Formula & System & Functional & Remark & Result \\
\hline
orthorhombic Hf$_{0.5}$Zr$_{0.5}$O$_{2}$ slab between the (111) surfaces of two TiN electrodes & Ti atom (bonded to 3 N at 2.07 to 2.11 Å and 1 O at 2.15 Å; 4.1 Å from the defect's centre; in the electrode's outer plane that the polarization points away from) at F on O's site (1.4 Å outside the electrode's outer plane that the polarization points away from) in a stack & DFT-r2SCAN & one small model of the interface; atoms move off their sites; the stack's own moments are left out & Bader charge of Ti (ground state) 1.36 e \\
clean TiN(100) & surface Ti atom (bonded to 5 N, and to F of the adsorbate; 0.1 Å below the adsorbate-free surface's top heavy atom; one of 2 alike) beside intact adsorbed CF2, areal coverage of 0.86 per square nanometer & r2SCAN on r2SCAN+rVV10 geometries & - & Bader charge of Ti (ground state) 1.84 e; Bader charge of Ti (with the core hole, counting its charge) 1.46 e \\